According to PBEsol, cobalt metal (P6_3/mmc) (under uniaxial tension along [10-11], all other stress components relaxed) has a magnetic moment per 2-atom cell at 8.1% tensile strain of 3.22 μB, a magnetic moment per 2-atom cell at 8.8% tensile strain of 3.23 μB and a magnetic moment per 2-atom cell at 10% tensile strain of 3.23 μB.